At the BLYP level, Ti5HfCN5 (Cm, no. 8) ([100] axis strained uniaxially by -0.5%) shows an electronic DOS in a window of about ±0.4 eV centered on the Fermi energy of 0.372 states/eV per atom.

According to PBE+D3(BJ), CuGaSSe (Aem2) has an electronic DOS in a window of about ±0.4 eV centered on the Fermi energy of 0.070 states/eV per atom.

According to WC, HfMn2 (P6_3/mmc, no. 194) has an electronic DOS in a window of about ±0.4 eV centered on the Fermi energy of 1.296 states/eV per atom.

According to SCAN, Ni3B (Pnma) (at 12 GPa) has an electronic DOS in a window of about ±0.4 eV centered on the Fermi energy of 0.789 states/eV per atom.

According to PBE, Mg4As2O9 (P-3, no. 147) (P-3-type order, 25% pairs of dissimilar atoms) has an electronic DOS in a window of about ±0.4 eV centered on the Fermi energy of 0.480 states/eV per atom and a ΔE relative to the P-3c1 ordered structure (50% unlike pairs) of 314.5 meV per atom.

At the rev-vdW-DF2 level, CdSn2Se2Te (C2, no. 5) shows an electronic DOS in a window of about ±0.4 eV centered on the Fermi energy of 0.120 states/eV per atom.

At the PBE+D3(BJ) level, La2Ag3Cu3Al4 (Amm2, no. 38) ([010] axis strained uniaxially by +0.8%) shows an electronic DOS in a window of about ±0.4 eV centered on the Fermi energy of 0.437 states/eV per atom.

According to r²SCAN, TiSiGe (Pnma) has an electronic DOS in a window of about ±0.4 eV centered on the Fermi energy of 0.514 states/eV per atom.

At the PBEsol level, MnFe4B2P (I4/mcm, no. 140) (-3% (100) biaxial strain) shows an electronic DOS in a window of about ±0.4 eV centered on the Fermi energy of 0.894 states/eV per atom, a degree of spin polarisation around EF of -20.79 %, a largest local spin magnetic moment μ_spin of 1.732 μ_B, an E(ε) − E(0) of 18.86 meV per atom and an average in-plane stress (σxx + σyy)/2 (tensile > 0) of -10.40 GPa.

At the SCAN level, W3MoGe3Si5 (Cm, no. 8) (uniaxial strain ∥ [001]: +1.6%, transverse dimensions constant) shows an electronic DOS in a window of about ±0.4 eV centered on the Fermi energy of 0.140 states/eV per atom.

At the PBE+D3(BJ) level, SnMo2ReS8 (P3m1, no. 156) shows an electronic DOS in a window of about ±0.4 eV centered on the Fermi energy of 0.263 states/eV per atom.

At the r2SCAN+D3(BJ) level, HgSn2ZnO4 (P4/nmm, no. 129) shows an electronic DOS in a window of about ±0.4 eV centered on the Fermi energy of 0.193 states/eV per atom.

At the vdW-DF-cx level, Ta4WTiC6 (C2/m, no. 12) (+2.4% (100) biaxial strain) shows an electronic DOS in a window of about ±0.4 eV centered on the Fermi energy of 0.339 states/eV per atom, an E(ε) − E(0) of 23.31 meV per atom and an average in-plane stress (σxx + σyy)/2 (tensile > 0) of 14.08 GPa.

At the PW91 level, TaNbN2 (P-6, no. 174) (-1.5% (0001) biaxial strain) shows an electronic DOS in a window of about ±0.4 eV centered on the Fermi energy of 0.128 states/eV per atom.

According to PBEsol, HfWTi2O8 (Imm2, no. 44) (uniaxial strain ∥ [010]: -2.4%, transverse dimensions constant) (remark: doubtful: the average over energy may be far from the value at the Fermi level itself, and can even change the other way) has an electronic DOS in a window of about ±0.4 eV centered on the Fermi energy of 0.465 states/eV per atom and a degree of spin polarisation around EF of 27.87 %.

At the PBEsol level, MgFeCr4O8 (Imm2, no. 44) ([100] axis strained uniaxially by -1.5%) (remark: doubtful) shows an electronic DOS in a window of about ±0.4 eV centered on the Fermi energy of 0.231 states/eV per atom and a degree of spin polarisation around EF of -97.74 %.